compound  system  theory  calculated E_g [eV]  observed
antifluorite lithium oxide  shear strain of +6.75% between the [001] and [110] directions  DSH  8.9  unstrained Li2O (Fm-3m): band gap = 8.0 eV (single crystal)